| Formula | Symmetry | Case | Functional | Remark | Result |
|---|---|---|---|---|---|
| Li<sub>4</sub>CaSb<sub>2</sub> | R-3m | - | r2SCAN+rVV10 | doubtful: it includes the strain energy of another functional's geometry | E<sub>form</sub> -0.9 eV/atom |
| Rh2B | Pnnm | (001) surface, 7.9 Å film | PBEsol | - | surface formation energy 2.9 J/m2 |
| NiGaSn | F-43m | neutral v<sub>Ni</sub> center, pure-element reservoirs, 24-atom supercell | LDA | doubtful: it includes the strain energy of another functional's geometry | formation energy 1.0 eV |
| CoAg | P-3m1 | - | LDA | - | electronic density of states near the Fermi level (within about 0.4 eV) 0.865 states/eV per atom; spin polarisation near the Fermi level -53.79 %; largest on-site spin moment 1.635 μB |
| gamma′-Ni3Al | Pm-3m | Sb substituting for Al, 1 in 8 | HSEsol | - | electronic density of states near the Fermi level (within about 0.4 eV) 0.232 states/eV per atom; spin polarisation near the Fermi level 8.18 %; largest on-site spin moment 0.568 μB |
| TiMo<sub>3</sub>S<sub>2</sub>Te<sub>6</sub> | Pm | Fe<sub>Mo</sub> center (next to 2 S and 4 Te), 1-in-6 replacement | r2SCAN+rVV10 | - | electronic density of states near the Fermi level (within about 0.4 eV) 0.463 states/eV per atom; spin polarisation near the Fermi level 14.44 %; net spin magnetic moment per cell 2.134 μB; largest on-site spin moment 2.821 μB |
| SrB<sub>2</sub>C<sub>2</sub> | I4/mcm | Ge<sub>B</sub> center, 1-in-16 replacement | r²SCAN | - | unit-cell parameter a 5.463 Å; c-axis lattice parameter 8.197 Å; doped-site bond distance d<sub>avg</sub>, averaged over the 3 nearest neighbours 1.820 Å; relative variation of the volume per atom 3.216 % |
| Ca<sub>2</sub>TaPt<sub>3</sub>Si<sub>4</sub> | P-4m2 | neutral v<sub>Ta</sub> center, pure-element reservoirs, 40-atom supercell | LDA | doubtful: it includes the strain energy of another functional's geometry | formation energy 1.8 eV |
| Pd4BiAs3 | Imm2 | - | rev-vdW-DF2 | doubtful: it includes the strain energy of another functional's geometry | E<sub>form</sub> -0.3 eV/atom |
| Zr<sub>3</sub>TiTe<sub>8</sub> | R-3m | - | HSE12s | - | theoretical band gap 0.0 eV |
| ZrNbCN | P3m1 | - | PET-OMat-S (machine-learned potential) | - | K<sub>0</sub> 245 GPa |
| IrRh<sub>2</sub>Pt(11-20) surface | R-3m | t<sub>film</sub> = 5.4 Å | MS0 | doubtful: it includes the strain energy of another functional's geometry | surface formation energy 2.9 J/m2 |